Q: What does hybrid DFT (HSE06) give for an aluminum–oxygen divacancy (V_Al–V_O) in θ-Al2O3 (charge 0, spin 1/2, on the Al site with 4 O at a mean 1.77 Å and the O site with 3 Al at a mean 1.83 Å, about Cs symmetry, nucleus: Al with 6 O at 1.88 to 1.96 Å, part of the defect, 3.6 Å from the atom with the most spin) (remark: the isotropic part lacks core polarization)?
A: The principal ²⁷Al hyperfine coupling of smallest magnitude is 0.28 MHz, the ²⁷Al principal hyperfine constant Aii (middle in magnitude) is -0.97 MHz and the largest-magnitude principal value of the ²⁷Al hyperfine tensor is -0.99 MHz.